DFT results

| Crystal | Space group | System | Method | Remark | Result |
|---|---|---|---|---|---|
| Ba$_{2}$O$_{5}$Sc$_{2}$ | Pbam | - | HSE | - | a-axis lattice constant 5.966 Å; unit cell dimension b 11.81 Å; cell length c 3.978 Å |
| ZrS2Br2 | P-1 | - | DFT-LDA | - | directionally averaged hole effective mass (harmonic mean) 1.531 mₑ |
| CaZnOS (calcium zinc oxysulfide) | P6$_{3}$mc | - | SevenNet-l3i5 (machine-learned potential) | - | ΔE$_{f}$ -1.86 eV atom⁻¹ |
| Rb2NaMnF6 | I4/mmm | - | HSE | - | ΔE$_{f}$ -2.90 eV atom⁻¹ |
| Cr$_{2}$MnO$_{8}$Te | Cmmm | (010) facet, 9.6 Å film | r2SCAN+rVV10 | not the ground state | magnetization M 0.75 μB per atom |
| FeHf$_{3}$Se$_{2}$Zr$_{3}$ | P31m | - | r²SCAN | - | ΔE$_{f}$ -0.63 eV atom⁻¹ |
| Sc3SiC | Pm-3m | neutral Sc vacancy, 40-atom cell, from the pure elements | GGA-PBEsol | - | defect formation energy 2.83 eV |
| OSSb$_{2}$Se | C2/m | 2D slab, 1 layer | GW (G₀W₀@r2SCAN) | - | theoretical VBM–CBM gap 3.25 eV |